DFT results

a-InGaZnO4, Ga atom (bonded to 4 O; 3.84 Å from the defect) at an O vacancy (charge +2; the missing O was bonded to 2 In, 1 Ga and 1 Zn; nearest metals Ga at 2.1 Å, In at 2.4 Å, Zn at 2.6 Å, In at 2.8 Å and Zn at 3.2 Å) by HSE06 on r²SCAN geometries (remark: such values missed their lab check; a learned potential made the glass; includes a lasting rearrangement of the glass) -> quadrupole coupling C_Q of ⁷¹Ga 22.1 MHz